ordered Mg<sub>0.5</sub>Zn<sub>0.5</sub>Hf<sub>0.5</sub>Ti<sub>0.5</sub>N<sub>2</sub> (P2/m), under biaxial strain of -1.2% in the (001) plane; r²SCAN; atomic volume: 10 Å^3/atom
Zr<sub>2</sub>PdAs<sub>3</sub> (P-4m2); BEEF-vdW; computed band gap E<sub>g</sub>: 0.0 eV